Simulation summary

[r2SCAN] Al₅As₃S₃(010) in Cm: surface energy σ = 0.8 J m-2
[r²SCAN+rVV10] SiSnTe₂(110) in Pm (remark: may be polar): surface energy σ = 0.4 J m-2
[r²SCAN+rVV10] RhZn₆(201̄) in C2/c: surface energy σ = 1.3 J m-2
[r2SCAN] FeGa₅Mn₄(101) in P4/mmm: surface energy σ = 1.5 J m-2
[r2SCAN] Ba₂S₃(110) in I4₁md: surface energy σ = 0.5 J m-2
[r²SCAN+rVV10] Cd2ZnTe3 in Cc, (22-1) surface: surface energy σ = 0.5 J m-2
[r2SCAN] CoLaSi₃(100) in I4mm, without spin polarization: surface energy σ = 1.3 J m-2
[r2SCAN] C₂V₅(011̄) in P1̄: surface energy σ = 3.1 J m-2
[r²SCAN+rVV10] As₄Hg₂SiSn(102) in I4̄: surface energy σ = 0.7 J m-2
[r2SCAN] Ag₂Al₂S₃Se(001) in C2: surface energy σ = 0.5 J m-2
[r2SCAN] LiMgIn in P63/mmc, (11-24) surface: surface energy σ = 0.7 J m-2
[PBEsol] C₃Cr₂Ta₂(0001) in R3̄m, without spin polarization: surface energy σ = 2.3 J m-2
[r2SCAN] S₄SiSr₂(010) in P2₁: surface energy σ = 0.4 J m-2
[r2SCAN] Cu₃Zr₄(001) in I4/mmm: surface energy σ = 1.7 J m-2
[r²SCAN+rVV10] potassium thioantimonate (K₃SbS₄) in Cmc2₁, (001)-oriented surface: surface energy σ = 0.4 J m-2
[r2SCAN] BSb₃Ti₅(112̄0) in P6₃/mcm: surface energy σ = 1.2 J m-2